Calculated properties

compound  space group  case  functional  density of states within about 0.2 eV of the Fermi energy [states/eV per atom]
W₂C₃  P6₃/mmc  lattice fixed to that of W₂N₃  rVV10  0.118